HSE06 ΔSCF on r2SCAN+rVV10 geometries predicts that an N atom (in F2N; bonded to 2 F, and to C of the surface) of reacted NF3 (split into CH3F2N (with CH3 from the slab, with no bond to the surface) and F (on Si)) on α-cristobalite SiO₂(101) surface with 4.9 Si-CH₃ groups per nm² (adsorbed at a surface density of 0.61 × 10¹⁴ per cm²) (remark: not checked against measurements; other products may be lower; less sure, as electrons probably drifted into a level that the hole pulls down) has a shift in N 1s core ionisation energy relative to nitrogen attached to 3 F in NF₃ gas of -5.03 eV.

HSE06 ΔSCF on r2SCAN geometries predicts that the C–N complex (CAl–NO) in alpha-Al₂O₃ in R3̄c, No. 167 (charge -2, atom: N with 1 C at 1.22 Å and 3 Al at 1.91 to 2.10 Å, part of the defect) (remark: such values missed their lab check) has a N 1s core-level binding energy shift relative to substitutional N on the O site in charge state -1 of 2.92 eV.